DFT results

compound	symmetry	case	method	remark	result
AuAg	P-6m2	(11-20) surface, 7.1 Å film	DFT-PBEsol	doubtful	density of states within about 0.2 eV of the Fermi level 0.372 states/eV per atom
Ni5Si2	No. 66	-	DFT-HSE06	-	density of states within about 0.4 eV of the Fermi level 0.323 states/eV per atom
Mg2TiSiN4	No. 31	P substituting for N (site 1 of 3), 1 in every 16 substituted	DFT-r2SCAN	-	computed widest gap near the Fermi level 1.929 eV; computed gap between filled and empty levels 1.929 eV
NbNiAl2	No. 123	-	DFT (LDA)	-	density of states within about 0.4 eV of the Fermi level 0.412 states/eV per atom
Hf2Al5Ga	C222	-	DFT (LDA)	-	density of states within about 0.4 eV of the Fermi level 0.343 states/eV per atom
Cd2AlBiO6	No. 146	In substituting for Cd (site 2 of 2), 1 in every 8 substituted	DFT-r2SCAN	-	substitution energy -1.02 eV
Pd6AgZn2	No. 69	-	PET-OMAD-S (machine-learned potential)	-	bulk modulus 169 GPa
Hf3Pt2NiAl3	No. 189	-	DFT-HSE06	-	density of states within about 0.2 eV of the Fermi level 0.189 states/eV per atom